Crystal	Symmetry	System	Method	Remark	Result
Ti₃AuH₃	Pm3̄n	r²SCAN geometry	DFT (PBEsol)	-	product ρλ of resistivity and mean free path (constant mean free path) 15.0 ×10⁻¹⁶ Ω m²
silver	Fm3̄m	one fluorine atom captured by a single vacancy, F in 12-fold Ag coordination	r2SCAN meta-GGA	-	Bader charge of F -0.74 e; Bader volume of F 12.4 Å³
diamond cubic Si	Fd-3m	Ge on Si's site next to interstitial Cl, charge +1	r2SCAN meta-GGA	such values missed their lab check; one k-point can split like atoms by about 0.3 eV; the frozen core may make Si's shifts 10 to 20% too large	initial-state Si 2p binding-energy shift from the perfect crystal (one atom 1.5 Å from the defect's centre) 1.08 eV; initial-state Si 2p binding-energy shift from the perfect crystal (one atom 2.7 Å from the defect's centre) 0.44 eV; initial-state Si 2p binding-energy shift from the perfect crystal (one atom 3.1 Å from the defect's centre) 0.35 eV; initial-state Si 2p binding-energy shift from the perfect crystal (one atom 3.2 Å from the defect's centre) 0.40 eV; initial-state Si 2p binding-energy shift from the perfect crystal (one atom 3.3 Å from the defect's centre) 1.02 eV; initial-state Si 2p binding-energy shift from the perfect crystal (one atom 3.5 Å from the defect's centre) 0.36 eV
asymmetric 48.6° grain boundary (2 -5 0)/(-14 -1 8) (Σ87) in CsCl-type NiAl	-	-	r2SCAN meta-GGA	-	radius of the largest interstitial hole, to the nearest nucleus 2.10 Å
wurtzite AlN with Si on 12.5% of the cation sites and compensating vacancies on 4.17% of the cation sites	-	stress-free, one quasi-random Al40Si6N48 cell	r2SCAN+rVV10	this method missed its lab check	electromechanical coupling kt² 6.9 %
the reaction CH3O* → HCHO* + H* on Si-terminated Mo3Si(110)	-	-	RPBE//rev-vdW-DF2	not checked against measurements	reaction energy (each species adsorbed separately) 0.99 eV
non-crystalline In–Ga–Zn oxide with [In]:[Ga]:[Zn] = 3:1:2	-	O atom (bonded to 3 In and 1 Zn at 1.96 to 2.18 Å), pristine structure from quench run 1	LAK on r2SCAN geometries	such values missed their lab check; a learned potential made the glass	quadrupole coupling C_Q of ¹⁷O 3.00 MHz
amorphous Ga-Zn oxide (Ga:Zn = 1:5)	-	O atom (neighbours Ga at 1.89 Å (which has 4 O), Zn at 1.89 Å (3 O), Zn at 2.01 Å (4 O), Zn at 2.06 Å (4 O)), defect-free, quenched sample 2	r2SCAN meta-GGA	not checked against measurements; a learned potential made the glass	initial-state O 1s binding-energy shift (relative to its element's mean in the defect-free film) 0.57 eV